Compound  Space group  System  Functional  Lowest Γ-point phonon frequency excluding acoustic modes (imaginary reported as negative) [cm-1]
Ga3BNSb3  Amm2  on the lattice of Ga3BNAs3  DFT (r2SCAN)  -33.08
hexagonal Ti5Mg  P-6m2, #187  P = 10 GPa  PET-OMAD-S (machine-learned potential)  48.57
orthorhombic TaSiP2  Amm2, #38  -  PET-OMAD-S (machine-learned potential)  134.4
tetragonal In3AlZn2Zr6  I4mm, #107  lattice fixed to that of Ti6Zn2AlIn3  DFT (r2SCAN)  97.83